Computed values

1. amorphous In-Ga-Zn oxide (In:Ga:Zn = 1:3:2), O atom (neighbours Ga at 1.88 Å (which has 4 O), Zn at 1.95 Å (4 O), Zn at 2.13 Å (5 O), Zn at 2.25 Å (5 O); 2.31 Å from the defect) at interstitial H (charge 0; as H on metal; nearest metals Zn at 1.7 Å, Ga at 2.8 Å, Ga at 2.8 Å, Zn at 3.0 Å and Zn at 3.1 Å): DFT (r2SCAN) (remark: a learned potential made the glass; the structure isn't a minimum in HSE06; this form is never the stable one in HSE06) N$_s$↑ − N$_s$↓ in the atom's PAW sphere 0.007 electrons, on-site p spin magnetisation within the PAW radius 0.144 electrons
2. Cl on O's site in amorphous In-Ga-Zn oxide (In:Ga:Zn = 10:1:1): DFT (r2SCAN) (remark: a learned potential made the glass; not checked against measurements; some sites trap no further electrons; some of its traps are shallow in r2SCAN, and may ionise in a larger cell) standard deviation of the (+1/-1) charge transition level over sites 0.46 eV
3. Sb in place of one Ni atom 4.4 Å below the Ni-terminated δ-Ni2Si(100) surface, axes b < a < c: BEEF-vdW on rescaled rev-vdW-DF2 geometries (remark: the same calculation in rev-vdW-DF2 missed its lab check on pure metals; the clean slab may be magnetic; run without spin, though it may be magnetic) E$_{sub}$ (Sb from SbH$_3$(g) − 3/2 H$_2$(g), Ni to FM bulk Ni) 2.34 eV
4. aqueous half-reaction [WO(OH)3(H2O)2] + H⁺ + e⁻ ⇌ [W(OH)4(H2O)2]: ωB97M-V/SMD//B3LYP-D4 with no outer waters (remark: this method missed its lab check; the method's mean absolute error on like measurements is 0.49 V) standard reduction potential E° versus the standard hydrogen electrode -0.85 V
5. the reaction COH* → OH* + C* on Si-terminated CoSi2(111): harmonic transition-state theory on r2SCAN+rVV10//rev-vdW-DF2 (remark: the same calculation in rev-vdW-DF2 missed its lab check on barriers; the surface itself rearranges; a lower minimum than the products' lies just after the saddle) log₁₀(k_−1/s⁻¹), reverse step, per site with θ = 1 for each reacting adsorbate, T = 300 °C 1.3
6. D023 hafnium trialuminide: rev-vdW-DF2 (remark: not checked against measurements) harmonic-level free energy change on formation from the elements at 200 °C -0.376 eV per atom, harmonic-level free energy change on formation from the elements at 300 °C -0.370 eV per atom, harmonic-level free energy change on formation from the elements at 400 °C -0.364 eV per atom
7. C15 YPt$_2$, r2SCAN-relaxed structure: DFT-PBEsol ρ₀λ figure of merit in the constant-mean-free-path approximation 16.9 ×10⁻¹⁶ Ω m²
8. the gas-phase reaction IrCp(CO)(N2) → IrCp(CO) + N2: PBE0-D3(BJ) reactant Ir-N distance to the leaving group 1.907 Å, total bond order to the leaving ligand (Wiberg-Mayer analysis) 0.69, relaxed force constant of the bond that breaks 300 N/m, Bader charge of the leaving ligand in the reactant -0.22 e, D$_e$ (frozen fragment geometries) 167 kJ/mol
9. 2H-molybdenum ditelluride (P6$_3$/mmc, No. 194), interstitial boron: r2SCAN+rVV10 with HSE06 band edges (remark: a lower state may be missing; a charge may not be stable; such peaks were too low in GaN) peak emission energy E$_{em}$ for hole capture at charge 0 (if radiative) 0.42 eV
10. Cl atom elimination from Si(GeH$_3$)Cl$_3$ upon gas-phase electron capture to leave the Si(GeH$_3$)Cl$_2$⁻ anion: B2GP-PLYP-D3(BJ)//ωB97X-D3(BJ) (remark: not checked against measurements) thermodynamic energy threshold E$_{thr}$ at 0 K 2.06 eV
11. Ru(0001) with 4.0×10¹⁴ cm⁻² Cl adsorbed on the terrace, etch step *RuO + *Cl → RuOCl(g) (the Ru is an adatom, and takes Cl from the terrace), 1.01 nm² slab cell: rev-vdW-DF2//r2SCAN+rVV10 (remark: not checked against measurements; a higher saddle may lie on the way) kinetic barrier 0.41 eV
12. monoclinic hafnia, interstitial fluorine paired with interstitial hydrogen, charge +1, spin 1/2, about C1 symmetry, nucleus: H with 1 O at 0.97 Å and 1 Hf at 2.41 Å, part of the defect, 4.39 Å from the atom with the most spin: PBEsol on HSE06 geometries ¹H isotropic hyperfine coupling constant 0.29 MHz, ¹H anisotropic hyperfine constant b (A∥ = a + 2b) 0.78 MHz, integrated spin magnetization in the atom's Voronoi volume 0.000 electrons
13. the aqueous cleavage of the W-O bond of WO2(OH)-OWO2OH (a cluster model of WO3) by H2PO4⁻, 3 further explicit waters, etchant at 1 mol/L, a path on which the metal first binds the new group: PBE0-D3(BJ)/SMD//B3LYP-D4 (remark: this method missed its lab check; the metal has fewer neighbors than in many solids, so may react far more easily than its film; the metal may hold too few waters; ωB97M-V's barriers on metals are below measured ones; forms with a further bridge, which can be much lower, were left out) Gibbs free energy of activation ΔG‡ at 25 °C for the greatest climb from the reactants or any previously reached minimum 40.1 kJ/mol, log10 of the per-bond transition state theory rate in s⁻¹ at 25 °C in 1 M etchant 5.8
14. gas-phase dissociative electron attachment e⁻ + GeMe2(NH2)2 → GeMe2(NH2)⁻ + NH2: CCSD(T)//ωB97X-D3(BJ) (remark: not checked against measurements) thermodynamic energy threshold E$_{thr}$ at 0 K 2.52 eV
15. ZrAl (Cmcm), interstitial N: DFT-PBEsol (remark: not checked against measurements) relative formation energy of N (most stable site = 0) under extreme Zr-rich conditions, at which a native defect forms at no energy cost 0.00 eV, relative formation energy of N (most stable site = 0) under extreme Al-rich conditions, at which a native defect forms at no energy cost 0.00 eV, formation energy relative to the most stable N site, at the midpoint of the chemical potential range 0.00 eV
16. W_5 on clean β-Si$_3$N$_4$(0001), not reacted with the substrate: DFT-PBEsol (remark: the same calculation in r2SCAN+rVV10 missed its lab check; an atom lies within the surface; the surface is metastable, as it has a lower form; the flat form isn't level) energy of the heaped or upright form less the flat-lying form 0.00 eV
17. a-InGaZnO (In:Ga:Zn = 4:1:1), O atom (bonded to 3 In and 1 Zn; 3.90 Å from the defect) at an O vacancy holding two H (charge 0; as two H on metals; the missing O was bonded to 3 In and 1 Ga; nearest metals In at 2.2 Å, In at 2.2 Å, In at 2.2 Å, Ga at 2.3 Å and In at 3.1 Å): DFT (r2SCAN) (remark: such values missed their lab check; a learned potential made the glass) ¹⁷O C_Q 1.58 MHz, asymmetry η$_Q$ of the quadrupole coupling tensor 0.69
18. hydroxylated α-Al2O3(0001), with 15.3 bridging OH per nm², adsorbed product of the step O-H* + Ta(NMe2)5 → O-Ta(NMe2)4* + HNMe2, coverage 0.73 per nm²: r2SCAN on r2SCAN+rVV10 geometries (remark: the product may have lower forms) ΔE$_{vac}$ relative to the adsorbate-free surface 0.15 eV
19. elementary step Mo(NH$_2$)I$_2$* + H* → Mo(NH$_2$)I* + HI* on β-Mo$_2$N(001) with mixed Mo/N termination: harmonic transition-state theory on optB88-vdW//rev-vdW-DF2 (remark: the same calculation in rev-vdW-DF2 missed its lab check on barriers; the program warned about an electronic state; the barrier may be far too high, as the path may not begin at the reactant's lowest pose; probably too high; only an estimate, as no saddle converged) log10 of the site-normalized forward rate constant in s⁻¹ at unit coverages, 200 °C -11.4, log10 of the site-normalized forward rate constant in s⁻¹ at unit coverages, 300 °C -6.9, log10 of the site-normalized forward rate constant in s⁻¹ at unit coverages, 400 °C -3.7, log₁₀(k_−1/s⁻¹), reverse step, per site with θ = 1 for each reacting adsorbate, T = 300 °C 8.4
20. C$_2$H$_6$ on Cu(111): detailed balance with unit sticking on rev-vdW-DF2 (remark: this method missed its lab check on binding energies) log10(k$_{des}$/s⁻¹) at 200 °C 11.8, log10(k$_{des}$/s⁻¹) at 300 °C 12.0, log10(k$_{des}$/s⁻¹) at 400 °C 12.1
21. oxygen interstitial defect in amorphous In-Ga-Zn oxide of metal composition In:Ga:Zn = 3:2:1, at a site where it rests at charge 0 as a peroxide ion, with O bonded to Zn at 2.10 Å, In at 2.13 Å, In at 2.37 Å, and O bonded to Ga at 2.08 Å, In at 2.27 Å, In at 2.58 Å: DFT (r2SCAN) (remark: a learned potential made the glass; not checked against measurements, and a related check on crystals missed; the RPA puts such levels lower in energy; one site in one model) E$_c$ − ε(-2/0) 0.55 eV
22. gas-phase reaction Hf(N(CH3)2)3Cp → Hf(N(CH3)2)2(CH3N)Cp + CH3: r2SCAN+rVV10//PBE0-D3(BJ) (remark: not checked against measurements) enthalpy of reaction at 298 K 294.4 kJ/mol
23. 3C-SiC (F-43m), Se on C's site, in its lowest form at each charge: hybrid DFT (HSE06) (remark: not checked against measurements) one third of the trace of the isotropic elastic dipole tensor, Tr(P)/3, in the +2 charge state with the Fermi energy at the valence-band edge (positive if the defect expands the lattice) 19.2 eV
24. amorphous InGaO_x (In/Ga = 1/2), O atom (bonded to 1 In and 2 Ga; 3.96 Å from the defect) at an O vacancy holding one H (charge -1; as H on metal; the missing O was bonded to 2 In and 1 Ga; nearest metals Ga at 1.5 Å, In at 2.0 Å, In at 2.4 Å, Ga at 3.0 Å and Ga at 3.4 Å): DFT (r2SCAN) (remark: such values missed their lab check; a learned potential made the glass; metals trap two of the electrons, and in HSE06 such forms are almost never as stable as charge +1) ¹⁷O C_Q -5.34 MHz, asymmetry η$_Q$ of the quadrupole coupling tensor 0.87